the product complex of the gas-phase ligand exchange RhCl3 + SiH2Cl2 → RhHCl2 + SiHCl3, singlet by ωB97X-D3(BJ) => length of the extra rhodium-silicon bond connecting the two reaction partners 2.31 angstrom, order of the additional rhodium-silicon bond between the two reacting species from Mayer analysis 0.70, length of the extra rhodium-hydrogen bond connecting the two reaction partners 1.69 angstrom, order of the additional rhodium-hydrogen bond between the two reacting species from Mayer analysis 0.37, sum of Hirshfeld atomic charges Σq over the fragment from reactant 1 -0.20 e